DFT results

## M-YTaO4 (space group C2/c), Mn substituting for Ta, 1 in 4
MS1 results
net spin magnetisation per cell: 1.999 μB
highest spin magnetic moment among all atomic sites: 1.649 μB

## Cs2H6Si (space group Fm-3m, #225), Al substituting for Si, 1 out of 8
WC results
net spin magnetisation per cell: 1 μB
highest spin magnetic moment among all atomic sites: 0.136 μB

## AuBr3Cs4 (space group Cmmm, #65), neutral Au vacancy, 32-atom simulation cell
r2SCAN+D3(BJ)-ATM results
net spin magnetisation per cell: 1 μB
highest spin magnetic moment among all atomic sites: 0.023 μB

## BrCl2OTa (space group C2/m, #12), Se substituting for Cl (2-fold site), 1 out of 12
r2SCAN+rVV10 results
net spin magnetisation per cell: 1 μB
highest spin magnetic moment among all atomic sites: 0.673 μB

## BrClO2Sc2, Te substituting for Br in a sheet, 1 out of 4
BLYP results
net spin magnetisation per cell: 1 μB
highest spin magnetic moment among all atomic sites: 0.433 μB

## FK (space group Pm-3m, #221), S substituting for F, 1 out of 16
GGA-PBEsol results
net spin magnetisation per cell: 0.999 μB
highest spin magnetic moment among all atomic sites: 0.481 μB

## beta-Mg2Si, Co substituting for Mg, 1 out of 16
GGA-PBEsol results
remark: doubtful: the moment doesn't fit the electron count, so bands are partly filled on this k-mesh
net spin magnetisation per cell: 0.630 μB
highest spin magnetic moment among all atomic sites: 0.567 μB

## KO8S2V (space group C2/m, #12), neutral Cu interstitial, 36-atom simulation cell
r²SCAN results
net spin magnetisation per cell: 7 μB
highest spin magnetic moment among all atomic sites: 2.003 μB

## andalusite (Al2O5Si), As substituting for Si, 1 out of 4
mBJ results
net spin magnetisation per cell: 1 μB
highest spin magnetic moment among all atomic sites: 0.286 μB

## GeS2 (space group P4_2/nmc, #137), Cu substituting for Ge, 1 out of 8
r²SCAN results
remark: doubtful: the moment doesn't fit the electron count, so bands are partly filled on this k-mesh
net spin magnetisation per cell: 1.391 μB
highest spin magnetic moment among all atomic sites: 0.216 μB

## Fe3NPt (space group R-3m, #166), P substituting for N, 1 out of 7
HSE results
net spin magnetisation per cell: 65.33 μB
highest spin magnetic moment among all atomic sites: 3.128 μB

## CrRu2Co (space group P4/mmm), neutral Cr vacancy, 32-atom cell
GGA-PBEsol results
remark: doubtful
net spin magnetisation per cell: 0.000 μB

## MgPb2SnTe4 (space group P2/m), Al substituting for Pb (site 1 of 2), 1 in 8
Hartree-Fock results
remark: doubtful: a missing or small moment may come from starting with too little spin, or none
net spin magnetisation per cell: 0.000 μB
highest spin magnetic moment among all atomic sites: 0.000 μB

## wurtzite SZn, Cr substituting for Zn, dopant: Cr, 25%
WC results
net spin magnetisation per cell: 4 μB
highest spin magnetic moment among all atomic sites: 3.279 μB

## CeGe2Ru2 (space group I4/mmm, #139), neutral Ce vacancy, 25-atom simulation cell
GGA-PBEsol results
remark: doubtful
net spin magnetisation per cell: 2.121 μB

## Zn3Ga2Ge3N8 (space group P-4), neutral Ge vacancy (site 2 of 2), 32-atom cell
TM results
remark: doubtful: the moment doesn't fit the electron count, so bands are partly filled on this k-mesh
net spin magnetisation per cell: 3.889 μB
highest spin magnetic moment among all atomic sites: 0.487 μB

## hexagonal perovskite Ba5O15Ta4, Nb substituting for Ba (site 1 of 3), 1 out of 5
DFT-LDA results
net spin magnetisation per cell: 1 μB
highest spin magnetic moment among all atomic sites: 0.734 μB

## Cs2NaGaF6 (space group R-3m), Hg substituting for Na, 1 in 4
BEEF-vdW results
remark: doubtful: the moment doesn't fit the electron count, so bands are partly filled on this k-mesh
net spin magnetisation per cell: 0.875 μB
highest spin magnetic moment among all atomic sites: 0.402 μB

## Ga3RuTb (space group Pm-3m, #221), Ag substituting for Ru, 1 out of 6
optPBE-vdW results
remark: doubtful
net spin magnetisation per cell: 34.57 μB

## WMoSSe3 (space group Pmm2), P substituting for S, 1 in 8
mBEEF results
remark: doubtful
net spin magnetisation per cell: 0.258 μB
highest spin magnetic moment among all atomic sites: 0.039 μB

## LiNbO2 (space group P6_3/mmc, #194), Mn substituting for Li, dopant: Mn, 25%
GGA-PBEsol results
net spin magnetisation per cell: 3.901 μB
highest spin magnetic moment among all atomic sites: 3.279 μB

## MgHfO3 (space group R-3), neutral Mg vacancy, 70-atom cell
PBEsol+SOC results
net spin magnetisation per cell: 1.991 μB
highest spin magnetic moment among all atomic sites: 0.271 μB
largest absolute orbital contribution to an atom's magnetic moment: 0.003 μB

## Hf3S6Se4Zr2 (space group P3m1, #156), Sc substituting for Zr (next to 6 S), 1 out of 6
r2SCAN+rVV10 results
remark: doubtful
net spin magnetisation per cell: 0.164 μB
highest spin magnetic moment among all atomic sites: 0.018 μB

## Cd7Se5Te3Zn (space group Pm, #6), As substituting for Se (site 2 of 5), 1 out of 10
DFT-LDA results
remark: doubtful
net spin magnetisation per cell: 0.333 μB
highest spin magnetic moment among all atomic sites: 0.160 μB

## CdIn2O4 (space group I4_1/amd, #141), Pt substituting for In, 1 out of 8
AM05 results
remark: doubtful
net spin magnetisation per cell: 0.221 μB
highest spin magnetic moment among all atomic sites: 0.080 μB

## TeZn (space group P6_422, #181), W substituting for Zn, 1 out of 12
PBEsol+SOC results
remark: doubtful: the moment doesn't fit the electron count, so bands are partly filled on this k-mesh
net spin magnetisation per cell: 3.346 μB
highest spin magnetic moment among all atomic sites: 2.125 μB
largest absolute orbital contribution to an atom's magnetic moment: 0.170 μB

## Ag3F7Si (space group Cm, #8), Ga substituting for Si, 1 out of 4
GGA-PBEsol results
net spin magnetisation per cell: 0.997 μB
highest spin magnetic moment among all atomic sites: 0.125 μB

## β-BeO, Pt substituting for Be, dopant: Pt, 12.5%
WC results
net spin magnetisation per cell: 1.998 μB
highest spin magnetic moment among all atomic sites: 1.092 μB

## Cd3Mg2Se5 (space group Cm, #8), Bi substituting for Se (site 1 of 5), 1 out of 15
DFT-LDA results
remark: doubtful
net spin magnetisation per cell: 0.325 μB
highest spin magnetic moment among all atomic sites: 0.138 μB

## BaGd2O4 (space group Fd-3m, #227), neutral Ba vacancy, 28-atom simulation cell
GGA-PBEsol results
net spin magnetisation per cell: 54 μB
highest spin magnetic moment among all atomic sites: 6.814 μB

## MnO4Ti (space group P2_1/c, #14), neutral Ti vacancy, 36-atom simulation cell
rMS-RPBEl results
net spin magnetisation per cell: 4 μB
highest spin magnetic moment among all atomic sites: 2.626 μB

## C-type Gd2O3, P substituting for O, 1 out of 24
GGA-PBEsol results
net spin magnetisation per cell: 113 μB
highest spin magnetic moment among all atomic sites: 6.857 μB